monoclinic GaB₄P₅ in Cm, strained +1.2% in shear between [001] and [010] by PBE (remark: doubtful) => hole mass (harmonic mean over directions) 0.315 m_e
orthorhombic ordered W₀.₂₅Mo₀.₇₅S₂ in Pmm2, -2.4% (010) biaxial strain by GFN1-xTB (tight binding) (remark: doubtful: it relaxed to a cell whose proportions differ from the given one's by over 8%) => hole mass (harmonic mean over directions) 1.050 m_e, energy relative to the unstrained cell 13.21 meV/atom, mean in-plane stress, positive in tension -5.230 GPa